Simulation summary

the gas-phase dissociation Rh(MeCp)(CO)2 → Rh(MeCp)(CO) + CO; B2GP-PLYP-D3(BJ)//ωB97X-D3(BJ) (remark: not checked against measurements; a ground state's spin is unsure); BDE(0 K): 2.47 eV
the gas-phase dissociation RhCp(NMe3) → Rh(NMe3) + Cp; B2GP-PLYP-D3(BJ)//ωB97X-D3(BJ) (remark: not checked against measurements); BDE(0 K): 3.49 eV
bond scission in a free MoF3(NH2) molecule to form MoF3 and NH2; r2SCAN-D4//ωB97X-D3(BJ) (remark: not checked against measurements); BDE(0 K): 2.94 eV
gas-phase dissociation VMe3 → VMe2 + CH3; CCSD(T)//ωB97X-D3(BJ) (remark: not checked against measurements); BDE(0 K): 2.35 eV
bond scission in a free ZnH(OH) molecule to form ZnH and OH; ωB97M-V//ωB97X-D3(BJ) (remark: not checked against measurements); BDE(0 K): 4.34 eV
gas-phase dissociation SnMe3(NCO) → SnMe2(NCO) + CH3; B2GP-PLYP-D3(BJ)//ωB97X-D3(BJ) (remark: not checked against measurements); BDE(0 K): 2.89 eV
gas-phase dissociation WO2Me → WO2 + CH3; r2SCAN-D4//ωB97X-D3(BJ) (remark: not checked against measurements); BDE(0 K): 3.34 eV
removal of one bromine atom from an isolated CCl2Br2 molecule to leave CCl2Br; B2GP-PLYP-D3(BJ)//ωB97X-D3(BJ) (remark: not checked against measurements); BDE(0 K): 2.21 eV
gas-phase dissociation SiH(NHtBu)2 → SiH(NHtBu) + NHtBu; ωB97M-V//ωB97X-D3(BJ) (remark: not checked against measurements); BDE(0 K): 2.36 eV
the gas-phase dissociation BiCl2 → BiCl + Cl; ωB97M-V//ωB97X-D3(BJ) (remark: not checked against measurements); BDE(0 K): 2.76 eV
bond scission in a free SiH(SiH3)2 molecule to form SiH3SiH and SiH3; B2GP-PLYP-D3(BJ)//ωB97X-D3(BJ) (remark: not checked against measurements); BDE(0 K): 2.62 eV
removal of one sulfur atom from an isolated MoOS molecule to leave MoO; r2SCAN-D4//ωB97X-D3(BJ) (remark: not checked against measurements); BDE(0 K): 4.92 eV
bond scission in a free InH(NH2)2 molecule to form InH(NH2) and NH2; B2GP-PLYP-D3(BJ)//ωB97X-D3(BJ) (remark: not checked against measurements); BDE(0 K): 3.14 eV
removal of one oxygen atom from an isolated RuOBr2 molecule to leave RuBr2; ωB97M-V//ωB97X-D3(BJ) (remark: not checked against measurements; unsure, as CCSD(T) disagrees; a ground state's spin is unsure); BDE(0 K): 4.09 eV
gas-phase dissociation HfF2(NMe2)2 → HfF(NMe2)2 + F; ωB97M-V//ωB97X-D3(BJ) (remark: not checked against measurements); BDE(0 K): 7.01 eV
the gas-phase dissociation Sc(SiH3)Cl2 → ScCl2 + SiH3; B2GP-PLYP-D3(BJ)//ωB97X-D3(BJ) (remark: not checked against measurements); BDE(0 K): 2.52 eV
gas-phase dissociation AlH2(NMe3) → AlH(NMe3) + H; PBE0-D3(BJ)//ωB97X-D3(BJ) (remark: not checked against measurements); BDE(0 K): 2.55 eV
bond scission in a free TaO(OH) molecule to form TaO and OH; r2SCAN-D4//ωB97X-D3(BJ) (remark: not checked against measurements); BDE(0 K): 5.14 eV
gas-phase dissociation CuH(hfac) → Cu(hfac) + H, hfac: hexafluoroacetylacetonato; ωB97M-V//ωB97X-D3(BJ) (remark: not checked against measurements; the double hybrid and the other functionals disagree); BDE(0 K): 1.72 eV
the gas-phase dissociation HfCl2(OiPr) → HfCl2 + OiPr; ωB97M-V//ωB97X-D3(BJ) (remark: not checked against measurements); BDE(0 K): 5.19 eV
gas-phase dissociation ZnEt2(py) → ZnEt2 + pyridine, py: pyridine; ωB97M-V//ωB97X-D3(BJ) (remark: not checked against measurements); BDE(0 K): 0.42 eV
removal of one hydrogen atom from an isolated CF3CHF molecule to leave CF3CF, parent molecule: 1,2,2,2-tetrafluoroethyl radical; r2SCAN-D4//ωB97X-D3(BJ) (remark: not checked against measurements); BDE(0 K): 4.39 eV
the gas-phase dissociation SiMe(SiH3) → SiMe + SiH3; CCSD(T)//ωB97X-D3(BJ) (remark: not checked against measurements); BDE(0 K): 2.57 eV
removal of one chlorine atom from an isolated SiHClI molecule to leave SiHI; CCSD(T)//ωB97X-D3(BJ) (remark: not checked against measurements); BDE(0 K): 3.25 eV
the gas-phase dissociation SiEt3Cl → SiEt2Cl + C2H5; PBE0-D3(BJ)//ωB97X-D3(BJ) (remark: not checked against measurements); BDE(0 K): 3.61 eV
the gas-phase dissociation C4H2 → C2H + C2H, parent molecule: butadiyne; CCSD(T)//ωB97X-D3(BJ) (remark: not checked against measurements); BDE(0 K): 6.94 eV
the gas-phase dissociation tBuBr → tBu + Br, parent molecule: tert-butyl bromide; r2SCAN-D4//ωB97X-D3(BJ) (remark: not checked against measurements); BDE(0 K): 2.77 eV
removal of one chlorine atom from an isolated TeCl(NCO) molecule to leave Te(NCO); PBE0-D3(BJ)//ωB97X-D3(BJ) (remark: not checked against measurements); BDE(0 K): 2.57 eV
the gas-phase dissociation MoO2I2 → MoOI2 + O; CCSD(T)//ωB97X-D3(BJ) (remark: not checked against measurements; some of this molecule's thresholds have a large triples correction); BDE(0 K): 6.13 eV
bond scission in a free GeH(NH2)2 molecule to form GeH(NH2) and NH2; CCSD(T)//ωB97X-D3(BJ) (remark: not checked against measurements); BDE(0 K): 1.82 eV
gas-phase dissociation ZnCl(OEt) → Zn(OEt) + Cl; PBE0-D3(BJ)//ωB97X-D3(BJ) (remark: not checked against measurements); BDE(0 K): 4.42 eV
gas-phase dissociation SbH2(OiPr) → SbH(OiPr) + H; r2SCAN-D4//ωB97X-D3(BJ) (remark: not checked against measurements); BDE(0 K): 2.62 eV